Simulation summary

| formula | space group | system | theory | remark | result |
|---|---|---|---|---|---|
| yttrium oxide fluoride | Pnma | fluorine-on-oxygen antisite defect | r2SCAN with HSE06 band edges | further charges may be stable | no. of unpaired e⁻ (charge +1) 0.00; no. of unpaired e⁻ (charge 0) 1; no. of unpaired e⁻ (charge -1) 0.00 |
| PbIBr | Pnma | interstitial Pb | r2SCAN+rVV10 with HSE06 band edges | further charges may be stable | no. of unpaired e⁻ (charge +4) 0.00; no. of unpaired e⁻ (charge +3) 1; no. of unpaired e⁻ (charge +2) 0.00; no. of unpaired e⁻ (charge 0) 0.00 |